Computed values

Cs3NaHg2H8 (P-3m1) / DFT (r2SCAN) / NN Hg–H separation 1.74 Å / NN Na–H separation 2.44 Å / NN Cs–H separation 3.03 Å
9R-CsNiF3 / r2SCAN+U / Cs 5p PDOS per atom integrated over occupied states 6.0 / cesium 5p band centre (filled states only, valence band top at zero) -5.16 eV / Ni 3d PDOS per atom integrated over occupied states 8.2 / nickel 3d band centre (filled states only, valence band top at zero) -1.70 eV / F 2p PDOS per atom integrated over occupied states 5.8 / fluorine 2p band centre (filled states only, valence band top at zero) -2.38 eV
Sc3Al2Ge4 (C2/m, no. 12) / DFT (r2SCAN) / imaginary part of the interband dielectric function at 0.5 eV 50 / imaginary part of the interband dielectric function at 0.75 eV 31 / imaginary part of the interband dielectric function at 1 eV 23 / imaginary part of the interband dielectric function at 1.25 eV 24 / imaginary part of the interband dielectric function at 1.5 eV 24 / imaginary part of the interband dielectric function at 2 eV 25
NaSr3RuO6 (R-3c) / r2SCAN shifted to the HSE06 gap / absorption threshold for vertical transitions at α = 1 μm⁻¹ 2.94 eV / theoretical onset energy in excess of the band gap E_g 0.01 eV / absorption threshold for vertical transitions at α = 10 μm⁻¹ 3.02 eV / α at 589 nm (direct transitions only) 0.00 per μm / maximum theoretical PV efficiency for a 0.5-micrometer-thick absorber (direct absorption only) 4.3 %